Computed values

Q: What does HSE06 give for monoclinic Ni<sub>5</sub>CuAg<sub>2</sub>Ru<sub>4</sub> in Cm (Cm configuration, 33% heteroatomic pairs) (remark: doubtful: the run may have ended in a false, metastable or unconverged electronic or spin state)?
A: The near-Fermi-level density of states (DOS, window half-width ≈ 0.4 eV) is 0.344 states/eV per atom and the DOS spin polarization near E<sub>F</sub> is -36.27 %.

Task: estimate the PBE0 result for C50H56F4N4O2 in P-1.
Answer: theoretical min. direct gap 1.256 eV